Calculated properties

[r²SCAN+rVV10] amorphous Si3N4 surface with 4.3 NH2 nm⁻² and 4.3 NH nm⁻², HfCl4 adsorbed on a full inhibitor layer of butanoic acid (bound by nPrCOOH + NH2* → C4H7O2* + NH3; 4.3 per nm²), 1.16 nm² cell (remark: not checked against measurements; one patch of a glass that a learned potential made; the slab has a lower form): E_ads of the molecule (negative = bound) = -1.20 eV